According to HSE06, V_O–H complex near the a-La₂O₃/a-SiO₂ interface (in the amorphous La₂O₃, 3.1 Å away from interface 1) (remark: one site in one model; the passivant doesn't stay bonded at the defect; its depth differs with its charge; this method missed its lab check) has an isotropic hyperfine coupling constant A_iso of the 139La nucleus with the most spin density, charge state +2 of 508.4 MHz.